## LaYSc2O6 (space group Pmn21)
r2SCAN+D3(BJ)-ATM results
electron band mass: 1.82 mₑ

## monoclinic Ga2AlAs3 (space group Cc, no. 9)
r²SCAN results
electron band mass: 0.17 mₑ

## monoclinic CdBe2S3 (space group Cc, no. 9)
HSE results
electron band mass: 0.41 mₑ

## orthorhombic Fr5Br4I (space group Immm, no. 71)
r2SCAN+D3(BJ) results
electron band mass: 0.34 mₑ

## MgCd4S3Se2 (space group R3m)
r²SCAN results
electron band mass: 0.15 mₑ

## monoclinic W4MoS6Te4 (space group Cm, no. 8), sheet, 1 layer
rVV10 results
electron band mass: 0.79 mₑ

## InAlTe3 (space group P21/c)
mBEEF results
electron band mass: 0.61 mₑ

## tetragonal MgLa2SiO6 (space group I4/m, no. 87)
r²SCAN results
electron band mass: 0.59 mₑ